First-principles data

With revPBE0, we obtain for a neutral Zr vacancy in K2Ag2ZrS4 (space group C2) (36-atom cell) (remark: doubtful) a total magnetization of the cell of 2 Bohr magnetons.

With r2SCAN+rVV10, we obtain for a neutral Ca monovacancy (V_{Ca}) in calcium metatantalate (space group No. 12) (36-atom simulation cell) a total magnetization of the cell of 2 Bohr magnetons and a largest atomic spin magnetic moment of 0.572 Bohr magnetons.

Calculations on a neutral Ti-on-In antisite defect (Ti_{In}) in Y3In3TiS8 (space group No. 166) (30-atom simulation cell) with r2SCAN+rVV10 yield a total magnetization of the cell of 3 Bohr magnetons and a largest atomic spin magnetic moment of 1.675 Bohr magnetons.

With TM, we obtain for a neutral O monovacancy (V_{O}) in plutonium(III) oxysulfide (space group No. 164) (30-atom simulation cell) a total magnetization of the cell of 61.94 Bohr magnetons and a largest atomic spin magnetic moment of 5.110 Bohr magnetons.

With r2SCAN meta-GGA, we obtain for Cd substituting for Nb (Cd_{Nb}) in monoclinic aluminum niobate (16.7% Cd doping) a total magnetization of the cell of 3 Bohr magnetons and a largest atomic spin magnetic moment of 1.008 Bohr magnetons.

Calculations on Pt substituting for Al (Pt_{Al}) in CaTi2O4-type magnesium aluminate (substituted fraction x = 1/12) with r2SCAN+D3(BJ) yield a total magnetization of the cell of 1 Bohr magnetons and a largest atomic spin magnetic moment of 0.573 Bohr magnetons.

With DFT-LDA, we obtain for Sb substituting for S (Sb_{S}) (site 3 of 3) in MgLa3AlS7 (space group No. 173) (substituted fraction x = 1/14) (remark: doubtful: the moment doesn't fit the electron count, so bands are partly filled on this k-mesh) a total magnetization of the cell of 0.500 Bohr magnetons and a largest atomic spin magnetic moment of 0.297 Bohr magnetons.

Calculations on neutral Cu at an interstitial site (Cu_{i}) in barium hexafluorostannate (space group No. 225) (32-atom simulation cell) with r2SCAN+rVV10 yield a total magnetization of the cell of 1 Bohr magnetons and a largest atomic spin magnetic moment of 0.310 Bohr magnetons.

With r2SCAN+rVV10, we obtain for In substituting for Pb in zero-dimensional perovskite Cs4PbBr6 (space group R-3c) (1 in 4) a total magnetization of the cell of 1 Bohr magnetons and a largest atomic spin magnetic moment of 0.389 Bohr magnetons.

Calculations on a neutral Sb monovacancy (V_{Sb}) in GaB4P4Sb (space group No. 82) (40-atom simulation cell) with r2SCAN meta-GGA yield a total magnetization of the cell of 1 Bohr magnetons and a largest atomic spin magnetic moment of 0.097 Bohr magnetons.

Calculations on a neutral Sr monovacancy (V_{Sr}) in BaSr2ZnF8 (space group No. 10) (36-atom simulation cell) with AM05 yield a total magnetization of the cell of 2 Bohr magnetons and a largest atomic spin magnetic moment of 0.160 Bohr magnetons.

With r2SCAN+rVV10, we obtain for Ge substituting for Ga (Ge_{Ga}) in SrGa2B2O7 (space group No. 155) (25% Ge doping) (remark: doubtful) a total magnetization of the cell of 0.440 Bohr magnetons and a largest atomic spin magnetic moment of 0.077 Bohr magnetons.

With r2SCAN meta-GGA, we obtain for a neutral vanadium monovacancy (v_{V}) in scheelite-type scandium vanadate (space group No. 88) (24-atom simulation cell) a total magnetization of the cell of 5 Bohr magnetons and a largest atomic spin magnetic moment of 0.989 Bohr magnetons.

With r2SCAN+rVV10, we obtain for Cl substituting for O (Cl_{O}) (site 2 of 3) in La2WO6 (space group No. 14) (4.17% Cl doping) a total magnetization of the cell of 1 Bohr magnetons.

Calculations on a neutral La vacancy (site 2 of 2) in cubic La2O3 (space group Ia-3) (40-atom cell) with GGA-PBEsol yield a total magnetization of the cell of 3 Bohr magnetons and a largest atomic spin magnetic moment of 0.152 Bohr magnetons.

With r2SCAN+D3(BJ)-ATM, we obtain for a neutral Bi monovacancy (V_{Bi}) (site 1 of 2) in ordered Cs0.5Rb0.5MgBi (space group No. 99) (24-atom simulation cell) (remark: doubtful) a total magnetization of the cell of 1 Bohr magnetons.

With MVS, we obtain for Ce substituting for Sc (Ce_{Sc}) in wolframite-type scandium niobate (substituted fraction x = 1/4) a total magnetization of the cell of 1.004 Bohr magnetons and a largest atomic spin magnetic moment of 0.959 Bohr magnetons.

With BEEF-vdW, we obtain for Fe substituting for Sn (Fe_{Sn}) in tin disulfide (space group No. 227) (6.25% Fe doping) a total magnetization of the cell of 1.998 Bohr magnetons and a largest atomic spin magnetic moment of 1.858 Bohr magnetons.

Calculations on I substituting for Te in Cs2PbTe2 (space group C2/c) (1 in 12) with AM05 yield a total magnetization of the cell of 1 Bohr magnetons and a largest atomic spin magnetic moment of 0.483 Bohr magnetons.

With GGA-PBEsol, we obtain for a neutral H vacancy in Ca5P3H (space group P63/mcm) (36-atom cell) a total magnetization of the cell of 1 Bohr magnetons and a largest atomic spin magnetic moment of 0.037 Bohr magnetons.

Calculations on W substituting for Si (site 4 of 8) in 24R-SiC (space group R3m) (4.17% W) with TASK yield a total magnetization of the cell of 2.002 Bohr magnetons and a largest atomic spin magnetic moment of 1.485 Bohr magnetons.

With GGA-PBEsol, we obtain for C substituting for O (C_{O}) in nickel orthosilicate spinel (12.5% C doping) (remark: doubtful: the moment doesn't fit the electron count, so bands are partly filled on this k-mesh) a total magnetization of the cell of 5.093 Bohr magnetons and a largest atomic spin magnetic moment of 1.578 Bohr magnetons.

Calculations on As substituting for Se (As_{Se}) in HgGa2S2Se2 (space group No. 5) (10% As doping) with GGA-PBEsol yield a total magnetization of the cell of 1 Bohr magnetons and a largest atomic spin magnetic moment of 0.333 Bohr magnetons.

With HSE06 hybrid DFT, we obtain for a neutral Ag monovacancy (V_{Ag}) in Ca2AgZn2P3 (space group No. 194) (48-atom simulation cell) (remark: doubtful) a total magnetization of the cell of 0.000 Bohr magnetons and a largest atomic spin magnetic moment of 0.064 Bohr magnetons.